DFT results

compound; space group; case; theory; theoretical Eg [eV]; measured
orthorhombic Y2OS2; Ibam, No. 72; -; HSE; 1.7; -
tetragonal HfTiMoPt; I4/mmm, No. 139; -; HSE; 0.0; -
high-pressure clinoenstatite (MgSiO3); C2/c, No. 15; -; HSE; 6.7; MgSiO3 (enstatite, Pbca): band gap = 8.8 eV (300 K, normal-incidence specular reflectance)
CaO2; Cmcm; +3% biaxial strain in the (001) plane, other dimensions held; HSE; 4.4; -
hexagonal ordered Cu3In0.5Al0.5; P-6m2, No. 187; -; LDA; 0.0; -
tetragonal Na2RuClBr5; I4mm, No. 107; -; PBEsol+DMFT; 0.0; -
hexagonal Ni6BSi2; P-62m, No. 189; -; OFR2; 0.0; -
B-type Sc2O3; C2/m; -; evGW@r2SCAN; 6.4; Sc2O3 (cubic, Ia-3): band gap = 6.0 eV